First-principles data

When LaFeIrSn2 in I-4m2 is calculated with LDA (remark: not the ground state), the calculated band-gap energy is 0.00 eV.